Calculated properties

clean Al(111), ordered monolayer of the phosphonic acid C7H9O3P (R-PO(OH)2 → RPO3H* + ½ H2, R = benzyl), 3.63 molecules per nm², 1 per cell by r²SCAN+rVV10 on rev-vdW-DF2 geometries (remark: this kind of calculation missed its lab check; such changes were mostly too negative; a thicker slab binds a little more weakly) → work function shift relative to the uncoated surface -1.58 eV
amorphous In-Zn oxide (In:Zn = 1:5), O atom (neighbours Zn at 1.96 Å (which has 4 O), Zn at 1.97 Å (4 O), Zn at 2.09 Å (5 O), In at 2.10 Å (5 O)), defect-free, quenched sample 4, 1 eV broadening, energy scale calibrated to ZnO's measured peak by r²SCAN with a full core hole (remark: not checked against measurements; a learned potential made the glass) → O K-edge absorption cross section at the 1st of 4 peaks 1.04 Mb, O K-edge XAS intensity at the top of peak 2 of 4 (as a cross section) 0.64 Mb, peak absorption cross section σ_peak at the oxygen K edge (3rd peak out of 4) 0.76 Mb, σ_peak (O K-edge, peak 4 of 4) 0.42 Mb
alpha-aluminum(III) oxide [R-3c], N_O–Cu_i, charge +3, spin 3/2, about C1 symmetry, nucleus: O with 4 Al at 1.90 to 2.09 Å and 1 Cu at 1.98 Å, 3.9 Å from the atom with the most spin by r²SCAN on HSE06 geometries → ¹⁷O quadrupolar coupling constant CQ 2.31 MHz, net spin within the atom's Voronoi cell 0.083 electrons
gas-phase dissociative electron attachment e⁻ + InBr3(SMe2) → InBr3⁻ + Me2S by CCSD(T)//ωB97X-D3(BJ) (remark: not checked against measurements) → 0 K thermochemical threshold energy -1.34 eV